First-principles data

## amorphous InGaZnO4, O atom (of a hydroxyl; neighbours Ga at 1.87 Å (which has 4 O), In at 2.21 Å (6 O); H at 0.991 Å; 0.99 Å from the defect) at interstitial H (charge +1; as a hydroxyl; nearest metals Ga at 2.4 Å, Ga at 2.5 Å, In at 2.5 Å, In at 2.6 Å and Zn at 3.3 Å), 1 eV broadening, energy scale calibrated to ZnO's measured peak
r²SCAN with half a core hole results
remark: such values missed their lab check; a learned potential made the glass
O K-edge absorption onset at a cross section of 0.25 Mb: 533.80 eV
O K-edge XAS centroid (528–548 eV): 540.27 eV
energy position of peak 1 of 2 in the O K-edge X-ray absorption near-edge structure: 536.5 eV
position of the 2nd of 2 oxygen K-edge absorption peaks: 540.0 eV

## amorphous oxide with a metal composition of In:Ga:Zn = 10:1:1, O atom (neighbours Zn at 1.97 Å (which has 4 O), In at 2.13 Å (6 O), Ga at 2.15 Å (5 O), In at 2.21 Å (5 O)), defect-free, quenched sample 2, 1 eV broadening, energy scale calibrated to ZnO's measured peak
r²SCAN with half a core hole results
remark: such values missed their lab check; a learned potential made the glass
O K-edge absorption onset at a cross section of 0.25 Mb: 531.55 eV
O K-edge XAS centroid (528–548 eV): 538.53 eV
energy position of peak 1 of 3 in the O K-edge X-ray absorption near-edge structure: 534.0 eV
position of the 2nd of 3 oxygen K-edge absorption peaks: 538.7 eV
O K-edge XAS peak energy E_peak (3rd of 3): 540.8 eV

## amorphous oxide with a metal composition of In:Ga:Zn = 4:1:1, O atom (of a hydroxyl; neighbours In at 2.22 Å (which has 6 O), In at 2.28 Å (5 O), In at 2.30 Å (5 O); H at 1.007 Å; 1.01 Å from the defect) at interstitial H (charge +1; as a hydroxyl; nearest metals In at 2.7 Å, Ga at 2.7 Å, In at 2.7 Å, In at 2.8 Å and In at 2.9 Å), 1 eV broadening, energy scale calibrated to ZnO's measured peak
r²SCAN with half a core hole results
remark: such values missed their lab check; a learned potential made the glass
O K-edge absorption onset at a cross section of 0.25 Mb: 533.06 eV
O K-edge XAS centroid (528–548 eV): 539.93 eV
energy position of peak 1 of 2 in the O K-edge X-ray absorption near-edge structure: 534.5 eV
position of the 2nd of 2 oxygen K-edge absorption peaks: 541.2 eV

## amorphous oxide with a metal composition of In:Ga:Zn = 1:1:4, O atom (neighbours Ga at 1.82 Å (which has 4 O), Zn at 1.92 Å (4 O), In at 2.19 Å (6 O)), defect-free, quenched sample 2, 1 eV broadening, energy scale calibrated to ZnO's measured peak
r²SCAN with a full core hole results
remark: such values missed their lab check; a learned potential made the glass
O K-edge absorption onset at a cross section of 0.25 Mb: 531.82 eV
O K-edge XAS centroid (528–548 eV): 538.32 eV
energy position of peak 1 of 4 in the O K-edge X-ray absorption near-edge structure: 534.5 eV
position of the 2nd of 4 oxygen K-edge absorption peaks: 536.3 eV
O K-edge XAS peak energy E_peak (3rd of 4): 538.7 eV
E_peak (O K-edge XAS, peak 4 of 4): 541.0 eV